{"formula": "Mn3GeC", "sg": "I4/mcm", "case": "N substituting for C, 1 in 8", "xc": "DFT-r2SCAN", "remark": "doubtful", "substitution energy [eV]": -0.78}
{"formula": "CaY2Ag6", "sg": "P6/mmm, No. 191", "xc": "PET-OMat-S (machine-learned potential)", "lowest optical phonon at the zone centre (negative if imaginary) [cm⁻¹]": 53.69}
{"formula": "ZrSn4S2Se8", "sg": "Cm, No. 8", "xc": "r²SCAN+D3(BJ)", "mean spacing of the layers [Å]": 6.215}
{"formula": "Mo4Cr3", "sg": "I4/mmm, No. 139", "case": "(100) slab, 4.5 Å slab", "xc": "HISS", "calculated band gap [eV]": 0.00}
{"formula": "SrMg2Au", "sg": "Cmcm, No. 63", "xc": "r²SCAN+SOC", "density of states within about 0.2 eV of the Fermi level [states/eV per atom]": 0.503}
{"formula": "Mg6RhAg", "sg": "I4/mmm, No. 139", "case": "point defect V_Rh (q = 0), 72-atom supercell", "xc": "TM", "density of states within about 0.4 eV of the Fermi level [states/eV per atom]": 0.357}
{"formula": "WNiAl", "sg": "Cmmm", "case": "(010) surface, 14.7 Å film", "xc": "DFT-r2SCAN", "density of states within about 0.2 eV of the Fermi level [states/eV per atom]": 0.852}
{"formula": "Sc4CoCu3", "sg": "P4/mmm, No. 123", "xc": "DFT-r2SCAN", "lowest optical phonon at the zone centre (negative if imaginary) [cm⁻¹]": 79.82}
{"formula": "Ge3AsP2", "sg": "C2/m, No. 12", "case": "point defect Sb_Ge (next to 1 Ge and 3 P), 1 of 18 replaced", "xc": "DFT (LDA)", "remark": "doubtful: it includes the strain energy of another functional's geometry", "substitution energy [eV]": 1.03}
{"formula": "Pt4B", "sg": "R-3m, No. 166", "case": "(0001) slab, 5.3 Å slab", "xc": "DFT-PBEsol", "work function [eV]": 5.54}
{"formula": "TaNb3As2P2", "sg": "P1, No. 1", "case": "point defect Ti_Nb (next to 2 As and 4 P), 1 of 9 replaced", "xc": "SCAN", "remark": "doubtful: it includes the strain energy of another functional's geometry", "substitution energy [eV]": -0.09}
{"formula": "Rb2Na3Br5", "sg": "C2/m, No. 12", "case": "point defect V_Br (q = 0) (next to 4 Na), 30-atom supercell", "xc": "DFT-PBEsol", "net spin moment of the cell [μB]": 1, "largest spin moment on one atom [μB]": 0.054}
{"formula": "Ba2N2At", "sg": "C2/c, No. 15", "case": "(010) slab, 6.6 Å slab", "xc": "HISS", "calculated band gap [eV]": 0.00}
{"formula": "Mn2AlB2 MAB phase", "sg": "Cmmm", "case": "Ga substituting for B, 1 in 10", "xc": "PBEsol+DMFT", "largest lasting moment of a d shell in the paramagnet [μB]": 1.291, "largest instantaneous moment of a d shell [μB]": 2.289}
{"formula": "SrMo6PS7", "sg": "R-3, No. 148", "case": "large pair separation", "xc": "r²SCAN+D3(BJ)+SOC", "remark": "doubtful: it includes the strain energy of another functional's geometry", "interaction energy of the pair (negative for attraction) [eV]": -0.135}
{"formula": "CaCoSi", "sg": "P4/nmm, No. 129", "case": "(100) slab, 17.4 Å slab", "xc": "r²SCAN+rVV10", "work function [eV]": 3.43}
{"formula": "VIrCuGa", "case": "thin (110)-oriented layer, ca. 10 Å thick, outermost copper exchanged for manganese", "xc": "DFT-r2SCAN", "remark": "doubtful", "work function [eV]": 4.58}
{"formula": "SnGeBi4Te8", "case": "point defect Sb_Bi (site 1 of 2) in a sheet, 25% Sb doping", "xc": "r²SCAN+SOC", "ionization energy [eV]": 4.97}
{"formula": "Ta2Ti3C5", "sg": "R-3m, No. 166", "case": "point defect V_C (q = 0) (next to 6 Ti), 40-site supercell, all Δμ = 0 relative to the elemental phases", "xc": "DFT-HSE06", "remark": "doubtful: it includes the strain energy of another functional's geometry", "defect formation energy [eV]": 0.98}
{"formula": "Cd7S2Se3Te2", "sg": "Cm, No. 8", "xc": "DFT-r2SCAN", "lattice constant a [Å]": 7.566, "lattice constant b [Å]": 4.368, "lattice constant c [Å]": 25.15}
{"formula": "LaYNiCu", "sg": "Amm2, No. 38", "xc": "DFT (LDA)", "remark": "doubtful", "mean Fermi velocity [10⁵ m/s]": 3.099}
{"formula": "PtCu6", "sg": "R-3m, No. 166", "case": "point defect V_Cu (q = 0) (site 1 of 3), Cu-rich environment, 28 atoms per supercell", "xc": "PET-OMat-S (machine-learned potential)", "defect formation energy [eV]": 0.95}
{"formula": "Ra2YOsO6", "sg": "Fm-3m", "case": "K substituting for Ra, 1 in 8", "xc": "r²SCAN+D3(BJ)-ATM", "remark": "not the ground state", "substitution energy [eV]": 2.89}
{"formula": "TiTaC2", "sg": "P4mm, No. 99", "xc": "DFT-r2SCAN", "density of states within about 0.4 eV of the Fermi level [states/eV per atom]": 0.271}
{"formula": "CuGaGe", "sg": "F-43m", "case": "(110) surface, 4.1 Å film", "xc": "HISS+SOC", "remark": "doubtful: it includes the strain energy of another functional's geometry", "surface energy [J/m2]": 0.81}
{"formula": "Fe2CoPtB2", "sg": "Fmm2, No. 42", "xc": "DFT-PBEsol", "lattice constant a [Å]": 4.318, "lattice constant b [Å]": 7.154, "lattice constant c [Å]": 7.430, "density [g/cm³]": 11.21, "mean distance to the nearest neighbour [Å]": 2.172, "shortest distance between two atoms [Å]": 2.159}
{"formula": "Ti8ZnSb2", "sg": "C2/m, No. 12", "xc": "DFT-PBEsol", "density of states within about 0.4 eV of the Fermi level [states/eV per atom]": 1.140, "shear modulus (Hill average) [GPa]": 36.34, "Young's modulus (Hill average) [GPa]": 98.66, "Poisson's ratio (Hill average)": 0.357, "longitudinal speed of sound in a polycrystal [km/s]": 5.172, "transverse speed of sound in a polycrystal [km/s]": 2.436}
{"formula": "CaCr2HfO6", "sg": "R3", "case": "neutral Cr vacancy (site 2 of 2), 40-atom cell", "xc": "PBEsol+DMFT", "largest lasting moment of a d shell in the paramagnet [μB]": 2.907, "largest instantaneous moment of a d shell [μB]": 3.057}
{"formula": "Sc3Ti2TaN6", "sg": "C2/m", "case": "neutral Ti vacancy, 36-atom cell", "xc": "DFT-HSE06", "density of states within about 0.4 eV of the Fermi level [states/eV per atom]": 0.206}
{"formula": "InGaSb2", "sg": "Pmc2_1, No. 26", "case": "(110) slab, 15.4 Å slab", "xc": "DFT (LDA)", "ionization energy [eV]": 4.68}
{"formula": "PdSi2P3", "sg": "Imm2", "case": "As substituting for P (next to 2 Pd and 2 Si), 1 in 15", "xc": "r²SCAN+SOC", "density of states within about 0.4 eV of the Fermi level [states/eV per atom]": 0.137}
{"formula": "Y3RhNi", "sg": "P2_1/m, No. 11", "case": "(010) slab, 7.9 Å slab", "xc": "DFT-HSE06", "work function [eV]": 2.96}